First-principles data

[non-spin-polarized r²SCAN+rVV10//rev-vdW-DF2] the reaction SiHCl3* → SiHCl2* + Cl* on CoSi2(111) (remark: the same calculation in rev-vdW-DF2 missed its lab check; these minima needn't be the lowest): forward barrier from the local minimum just before the transition state = 0.968 eV, reverse barrier from the local minimum just after the transition state = 1.475 eV
[r²SCAN ΔSCF on r²SCAN+rVV10 geometries] α-cristobalite SiO₂(101) surface with 4.9 single silanol groups per nm², O atom (in C6H20HfN3O3Zr; bonded to H, Hf and Zr) of the adsorbed product of the step Hf-O-H* + Zr(NMe2)4 → Hf-O-Zr(NMe2)3* + HNMe2 (earlier: HfCl4 binds at O-H and loses Cl as HCl, then H2O replaces the grafted group's Cl with OH, releasing HCl (three times)), surface coverage 0.61 nm⁻² (remark: not checked against measurements; the product may have lower forms): core-level O 1s binding-energy shift (relative to O bonded to 2 H in gaseous H2O) = -2.18 eV, initial-state part of the O 1s shift (relative to O bonded to 2 H in gaseous H2O) = 0.56 eV, final-state (screening) part of the O 1s shift (relative to O bonded to 2 H in gaseous H2O) = -2.74 eV
[DFT-r2SCAN] monoclinic HfO2 (space group P21/c), interstitial Cu, net spin 0 μB at charge +1 and 1 μB at charge 0 (remark: one charge is never the lowest (negative U)): mass-weighted displacement ΔQ between the charge states (+1/0) = 2.78 amu^½ Å, largest displacement of an atom between the charge states (+1/0) = 0.18 Å
[B2GP-PLYP-D3(BJ)//ωB97X-D3(BJ)] gas-phase dissociative electron attachment e⁻ + HfCl2(OMe) → HfCl2 + OCH3⁻ (remark: not checked against measurements; spin-contaminated): thermochemical threshold energy at 0 K = 3.87 eV